{"compound": "ZrTi4N5", "space_group": "I4/m", "system": "neutral N vacancy (next to 5 Ti and 1 Zr), 30-atom simulation cell, with respect to the elemental phases", "method": "r²SCAN", "E_form [eV]": 3.19}